First-principles data

DFT (r2SCAN) predicts that the (101) surface plane of TiIrGa5 (space group P4/mmm) has a surface energy of 0.98 J m-2. DFT (r2SCAN) predicts that TiInB (space group Cmcm) has a mass density of 6.27 g cm⁻³, an energy relative to competing phases of 158 meV per atom, a cohesive energy (E_coh) of 4.96 eV per atom and a DOS at E_F of 0.35 per eV per atom. DFT (r2SCAN) predicts that MgRuRhIrGeSi (space group Pnma) has an energy relative to competing phases of 71 meV per atom and a DOS at E_F of 0.30 per eV per atom. DFT (r2SCAN) predicts that a V_Sb^{0} center in half-Heusler ZrRuSb has a ΔM_tot per vacancy of 0.00 μB. DFT (r2SCAN) gives Tl2WO6 (space group Aea2) a r2SCAN electronic dielectric constant of 6.32. r2SCAN+D4 gives the (10-12) surface of LiTa2S6 (space group P-31m) a surface energy of 0.17 J m-2. a learned potential, on slabs that it relaxed and DFT didn't gives Hf6Sb2N (space group P21212) an average surface energy of the equilibrium crystal shape from slabs relaxed with a machine-learned potential rather than DFT of 1.06 J m-2, a Wulff area fraction of the main facet family from slabs relaxed with a machine-learning potential but not with DFT of 59 %, a Wulff shape flatness (MLIP-relaxed slabs, no DFT relaxation) of 2.79, an equilibrium morphology elongation (slabs optimised with an ML potential, not with DFT) of 1.01 and a sphericity of the equilibrium crystal shape from slabs relaxed with a machine-learning potential rather than DFT of 0.75. hybrid DFT (HSE06) gives NaCa3GaAs2Te2 (space group P21/c) a calculated smallest valence-to-conduction band separation at the same k-point of 1.92 eV and a calculated band gap including spin-orbit coupling of 1.74 eV. DFT (r2SCAN) predicts that Ni3Ga3Si4 (space group Im-3m) has a modulus of rigidity of 63 GPa and a Young's modulus of 166 GPa. DFT (r2SCAN) predicts that Y7ThN8 (space group P4332) has a B_0 of 171 GPa. SCAN gives TiTaO4 (space group P21) a mean atomic volume of 10.3 Å³ per atom. r2SCAN+rVV10 gives Ca3BiI3 (space group Pmmm) a B_0 of 25 GPa.